Q: What does r²SCAN give for substitutional Mo on Ni sites at the Σ3 (112)[1-10] STGB in CsCl-structured NiAl (1.24 solute atoms per nm²) (remark: not checked against measurements)?
A: The segregation energy at the most favourable site relative to the corresponding bulk NiAl site, negative if bound is -0.44 eV.